Computed values

Task: estimate the r2SCAN on r2SCAN+rVV10 geometries result for a surface O atom (bonded to H and 3 La; donating an H bond to Br; 0.4 Å above the adsorbate-free surface's top heavy atom) beside reacted HBr (split into Br (on La) and H (on O)) on unfunctionalized (0001) face of hexagonal La2O3 (θ = 0.83 nm⁻²) (remark: other products may be lower; a little less sure, as it converged slowly).
Answer: QTAIM charge of O in the presence of the core hole, including the hole's charge -0.88 e

Q: What does r2SCAN on r2SCAN+rVV10 geometries give for a surface O atom (bonded to 2 Hf; accepting an H bond from O; level with the adsorbate-free surface's top heavy atom) beside intact adsorbed H2O2 on bare monoclinic HfO2(001) (coverage 0.95 per nm²) (remark: the surface is metastable, as it has a lower form; at best metastable, as a reacted form is lower; a bond of the surface opens)?
A: The ground-state QTAIM charge of O is -1.27 e and the QTAIM charge of O in the presence of the core hole, including the hole's charge is -0.76 e.

Q: What does r²SCAN give for the Hf–O complex (Hf(Zr)–O(i)) in baddeleyite (zirconium dioxide) (charge state +2)?
A: The QTAIM charge of a single O atom 2.9 Å away from the defect centre is -0.68 e, the QTAIM charge of a single Zr atom 3.1 Å away from the defect centre is 2.63 e, the mean Bader charge on 2 O atoms at 3.1 Å from the defect centre is -1.35 e, the QTAIM charge of a single Zr atom 3.2 Å away from the defect centre is 2.66 e, the QTAIM charge of a single O atom 3.3 Å away from the defect centre is -1.34 e and the QTAIM charge of a single O atom 3.4 Å away from the defect centre is -1.27 e.